compound  symmetry  system  method  remark  result
molybdenum monophosphide  P-6m2  bound F–vacancy pair, with the vacancy on the Mo site,, fluorine with 2 Mo and 4 P in its coordination shell  r²SCAN+rVV10 on rescaled r²SCAN geometries  not checked against measurements  binding energy E_b between the vacancy and the F interstitial (zero-point vibrations omitted, positive if binding is favourable) 2.00 eV; E_b(F–vacancy) for interstitial F (positive = bound, incl. r²SCAN ZPE) 2.02 eV
Mo2C  Pbcn  F trapped at a vacancy of C, F next to 4 Mo and 2 C  r²SCAN  not checked against measurements  binding energy E_b between the vacancy and the F interstitial (zero-point vibrations omitted, positive if binding is favourable) 0.72 eV; vacancy trapping energy of interstitial fluorine with zero-point correction (positive when trapping is favorable) 0.69 eV
zirconium boride  P6/mmm  bound F–vacancy pair, with the vacancy on the B site,, fluorine with 3 Zr and 4 B in its coordination shell  RPBE on rescaled r²SCAN geometries  not checked against measurements  binding energy E_b between the vacancy and the F interstitial (zero-point vibrations omitted, positive if binding is favourable) 3.29 eV; E_b(F–vacancy) for interstitial F (positive = bound, incl. r²SCAN ZPE) 3.30 eV
MoC  P-6m2  F trapped at a vacancy of Mo, F next to 5 Mo and 4 C, host C displaced off the lattice sites  RPBE on rescaled r²SCAN geometries  not checked against measurements  binding energy E_b between the vacancy and the F interstitial (zero-point vibrations omitted, positive if binding is favourable) 3.75 eV; E_b(F–vacancy) for interstitial F (positive = bound, incl. r²SCAN ZPE) 3.76 eV
divanadium nitride  P-31m  bound F–vacancy pair, with the vacancy on the V site,, fluorine with 3 V and 1 N in its coordination shell  r²SCAN+rVV10 on rescaled r²SCAN geometries  not checked against measurements  binding energy E_b between the vacancy and the F interstitial (zero-point vibrations omitted, positive if binding is favourable) 1.94 eV; E_b(F–vacancy) for interstitial F (positive = bound, incl. r²SCAN ZPE) 1.93 eV